| crystal | symmetry | system | theory | lattice constant a [Å] | cell length c [Å] | ⟨d⟩ from the doped site to its 7 NNs [Å] | per-atom volume change ΔV/V0 [%] |
|---|---|---|---|---|---|---|---|
| Sr2PdZnAl6 | R-3 | Pb substituting for Al, 1 in 24 | DFT-r2SCAN | 6.640 | 17.44 | 2.949 | 1.650 |